GGA-PBEsol run on Bi2 Na1 O6 Ta1 (R3), (10-10) plane strained biaxially by +1.5% finished: static dielectric constant = 27.6
GGA-PBEsol run on In2 N6 Sc3 Y1 (P3m1) (remark: doubtful) finished: static dielectric constant = 50.1